| Formula | Case | Method | Remark | Result |
|---|---|---|---|---|
| reaction Rh(EtCp)(chd)* + O* → Rh(cyclo[C(CHCH3)CHCHCHCH])(chd)* + OH* on Rh(111) precovered with 7.6 O per nm² | 1.57 nm² cell, chd: 1,3-cyclohexadiene | harmonic transition-state theory on r2SCAN+rVV10//rev-vdW-DF2 | the same calculation in rev-vdW-DF2 missed its lab check on clean surfaces' barriers; the energy of spin polarization is rev-vdW-DF2's; the layer rearranges into a lower form than its reference; includes a transfer of charge that depends on the cell, and is probably overstated; the layer has a lower arrangement that the search missed; the search may have missed a lower arrangement of the layer; the slab's lower magnetic state isn't used; may be too fast, as any rise to the separated fragments isn't counted | log10 of the forward rate constant in site⁻¹ s⁻¹ at 200 °C and unit coverages 4.1; log10 of the forward rate constant in site⁻¹ s⁻¹ at 300 °C and unit coverages 5.7; log10 of the forward rate constant in site⁻¹ s⁻¹ at 400 °C and unit coverages 6.8 |
| decomposition of SiHCl3* to SiCl3* + H* over silicon-terminated NbSi2(10-12) with preadsorbed fluorine (16.3 atoms/nm²) | 1.53 nm² cell | harmonic transition-state theory on r2SCAN+rVV10//rev-vdW-DF2 | the same calculation in rev-vdW-DF2 missed its lab check on clean surfaces' barriers; the surface itself rearranges; the layer has a lower arrangement that the search missed; the barrier may be too high, as the path starts above the reactants' lowest state; the layer rearranges into a higher form than its reference, and a lower one may exist; may include a further rebuilding of the surface; may be too fast, as any rise to the separated fragments isn't counted | log₁₀ of the forward rate constant kf (s⁻¹) at 200 °C -24.7; log₁₀ of the forward rate constant kf (s⁻¹) at 300 °C -18.3; log₁₀ of the forward rate constant kf (s⁻¹) at 400 °C -13.9 |
| reaction of adsorbed Al(C2H5)3 with adsorbed CuI to form adsorbed Al(C2H5)3I and an adsorbed copper atom on Al/Cu-terminated η2-CuAl(001), with cell axes ordered b < c < a | - | harmonic transition-state theory on RPBE//rev-vdW-DF2 | only an estimate, as no saddle converged | log10 of the forward rate constant in site⁻¹ s⁻¹ at 200 °C and unit coverages 4.5; log10 of the forward rate constant in site⁻¹ s⁻¹ at 300 °C and unit coverages 5.8; log10 of the forward rate constant in site⁻¹ s⁻¹ at 400 °C and unit coverages 6.8; log10 of the site-normalized backward rate constant in s⁻¹ at unit coverages, 300 °C 10.2 |
| conversion of Al(CH3CH(CH2)CH3)2(CH2CHCH2)* to Al(CH3CH(CH2)CH3)2* + CH2CHCH2* on the Al-terminated (100) facet of NiAl | - | harmonic transition-state theory on optB88-vdW//rev-vdW-DF2 | the same calculation in rev-vdW-DF2 missed its lab check on barriers | log₁₀ of the forward rate constant kf (s⁻¹) at 200 °C 9.8; log₁₀ of the forward rate constant kf (s⁻¹) at 300 °C 10.4; log₁₀ of the forward rate constant kf (s⁻¹) at 400 °C 10.8; log10 of the site-normalized backward rate constant in s⁻¹ at unit coverages, 300 °C 6.0; log10 γ at 300 °C, γ = reaction probability per gas-surface collision 0.0 |
| decomposition of *Al(CH3)3 to *Al(CH3)2 and *CH3 on (CH3)3CN-modified Mo(110) ((CH3)3CN coverage 2.9 nm⁻²) | 1.75 nm² cell | harmonic transition-state theory on rev-vdW-DF2 | this method missed its lab check on clean surfaces' barriers; an adsorbed state may be short-lived; may be too fast, as any rise to the separated fragments isn't counted | log₁₀ of the forward rate constant kf (s⁻¹) at 200 °C 11.3; log₁₀ of the forward rate constant kf (s⁻¹) at 300 °C 11.5; log₁₀ of the forward rate constant kf (s⁻¹) at 400 °C 11.7 |
| the reaction CH3CH(CH3)OH* → CH3CH(CH3)O* + H* on Ru(0001) precovered with 1.3 dmbd per nm² | 1.59 nm² cell, dmbd: 2,3-dimethylbutadiene | harmonic transition-state theory on r2SCAN+rVV10//rev-vdW-DF2 | the same calculation in rev-vdW-DF2 missed its lab check on clean surfaces' barriers; may be too fast, as any rise to the separated fragments isn't counted | log₁₀ of the forward rate constant kf (s⁻¹) at 200 °C 9.1; log₁₀ of the forward rate constant kf (s⁻¹) at 300 °C 9.8; log₁₀ of the forward rate constant kf (s⁻¹) at 400 °C 10.3 |
| reaction Ir(MeCp)(cod)* → Ir(cod)* + (MeCp)* on Ir(100) | cod: 1,5-cyclooctadiene | harmonic transition-state theory on rev-vdW-DF2 | this method missed its lab check on barriers; the path may rise further; only an estimate, as no saddle converged | log₁₀ of the forward rate constant kf (s⁻¹) at 200 °C 11.5; log₁₀ of the forward rate constant kf (s⁻¹) at 300 °C 11.7; log₁₀ of the forward rate constant kf (s⁻¹) at 400 °C 11.8; log10 of the site-normalized backward rate constant in s⁻¹ at unit coverages, 300 °C -23.8; log10 γ at 300 °C, γ = reaction probability per gas-surface collision 0.0 |
| surface dissociation step CH3CH(CH2)CH3* + * → CH3C(CH2)CH3* + H* on Al/Ru-terminated RuAl(110) | - | harmonic transition-state theory on RPBE//rev-vdW-DF2 | - | log₁₀ of the forward rate constant kf (s⁻¹) at 200 °C 12.5; log₁₀ of the forward rate constant kf (s⁻¹) at 300 °C 12.6; log₁₀ of the forward rate constant kf (s⁻¹) at 400 °C 12.7; log10 of the site-normalized backward rate constant in s⁻¹ at unit coverages, 300 °C 8.7 |
| Si2H6* dissociation to SiH3SiH2* + H* on the (111) face of Si-terminated CoSi2 carrying 0.7 diisopropyl-diazabutadiene per nm² | 1.49 nm² cell, iPr-dad: 1,4-diisopropyl-1,4-diazabutadiene | harmonic transition-state theory on rev-vdW-DF2 | this method missed its lab check on clean surfaces' barriers | log₁₀ of the forward rate constant kf (s⁻¹) at 200 °C 7.4; log₁₀ of the forward rate constant kf (s⁻¹) at 300 °C 8.2; log₁₀ of the forward rate constant kf (s⁻¹) at 400 °C 8.8; log10 of the site-normalized backward rate constant in s⁻¹ at unit coverages, 300 °C -0.2; base-10 logarithm of the reaction probability per incident gas molecule at 300 °C, if not blocked by the layer -3.1 |
| H transfer from adsorbed CH3NH2 to the Mo/Si-terminated tetragonal MoSi2(110) surface to give CH2NH2* and H* | - | harmonic transition-state theory on rev-vdW-DF2 | this method missed its lab check on barriers | log₁₀ of the forward rate constant kf (s⁻¹) at 200 °C -1.8; log₁₀ of the forward rate constant kf (s⁻¹) at 300 °C 0.6; log₁₀ of the forward rate constant kf (s⁻¹) at 400 °C 2.3; log10 of the site-normalized backward rate constant in s⁻¹ at unit coverages, 300 °C 4.0; log10 γ at 300 °C, γ = reaction probability per gas-surface collision -4.7 |
| the reaction Zr(CH3)Br3* + H* → ZrBr3* + CH4* on Al-terminated D023-ZrAl3(110) | - | harmonic transition-state theory on optB88-vdW//rev-vdW-DF2 | the same calculation in rev-vdW-DF2 missed its lab check on barriers | log10 of the forward rate constant in site⁻¹ s⁻¹ at 200 °C and unit coverages 2.6; log10 of the forward rate constant in site⁻¹ s⁻¹ at 300 °C and unit coverages 4.5; log10 of the forward rate constant in site⁻¹ s⁻¹ at 400 °C and unit coverages 5.8; log10 of the site-normalized backward rate constant in s⁻¹ at unit coverages, 300 °C 4.5 |
| cyclo[CH(SiH)CHCHCHCH]* → Cp(ads) + SiH* on the Si-terminated (110) surface of Mo5Si3 | - | harmonic transition-state theory on RPBE//rev-vdW-DF2 | - | log₁₀ of the forward rate constant kf (s⁻¹) at 200 °C 1.7; log₁₀ of the forward rate constant kf (s⁻¹) at 300 °C 3.7; log₁₀ of the forward rate constant kf (s⁻¹) at 400 °C 5.1; log10 of the site-normalized backward rate constant in s⁻¹ at unit coverages, 300 °C 6.6 |
| surface reaction SiH2F_ads → SiHF_ads + H_ads on single-crystal Pt(111) | - | harmonic transition-state theory on optB88-vdW//rev-vdW-DF2 | the same calculation in rev-vdW-DF2 missed its lab check on barriers; the saddle is mainly another motion than the bond's breaking | log₁₀ of the forward rate constant kf (s⁻¹) at 200 °C 11.9; log₁₀ of the forward rate constant kf (s⁻¹) at 300 °C 11.9; log₁₀ of the forward rate constant kf (s⁻¹) at 400 °C 12.0; log10 of the site-normalized backward rate constant in s⁻¹ at unit coverages, 300 °C 3.6 |
| Si2Cl6* → SiCl2SiCl3* + Cl* on Ni/Si-terminated NiSi(111) with 1.3 iPr-amd per nm² | 1.54 nm² cell, iPr-amd: N,N'-diisopropylacetamidinate | harmonic transition-state theory on RPBE//rev-vdW-DF2 | may be too fast, as any rise to the separated fragments isn't counted; the reactant is unbound in this method, so this means little | log₁₀ of the forward rate constant kf (s⁻¹) at 200 °C 5.5; log₁₀ of the forward rate constant kf (s⁻¹) at 300 °C 6.9; log₁₀ of the forward rate constant kf (s⁻¹) at 400 °C 7.9 |
| reaction SiHCl3* → SiHCl2* + Cl* on Si-terminated Mo3Si(110) precovered with 3.0 CO per nm² | 1.35 nm² cell | harmonic transition-state theory on optB88-vdW//rev-vdW-DF2 | the same calculation in rev-vdW-DF2 missed its lab check on clean surfaces' barriers; DFT didn't follow the whole path | log₁₀ of the forward rate constant kf (s⁻¹) at 200 °C 10.7; log₁₀ of the forward rate constant kf (s⁻¹) at 300 °C 11.0; log₁₀ of the forward rate constant kf (s⁻¹) at 400 °C 11.1; log10 of the site-normalized backward rate constant in s⁻¹ at unit coverages, 300 °C 4.6 |
| reaction Si2H6* → 2 SiH3* on Co/Si-terminated CoSi(100) precovered with 0.6 iPr-dad per nm² | 1.56 nm² cell, iPr-dad: 1,4-diisopropyl-1,4-diazabutadiene | harmonic transition-state theory on r2SCAN+rVV10//rev-vdW-DF2 | the same calculation in rev-vdW-DF2 missed its lab check on clean surfaces' barriers; it may split as it lands; the slab's lower magnetic state isn't used | log₁₀ of the forward rate constant kf (s⁻¹) at 200 °C 2.9; log₁₀ of the forward rate constant kf (s⁻¹) at 300 °C 4.6; log₁₀ of the forward rate constant kf (s⁻¹) at 400 °C 5.7 |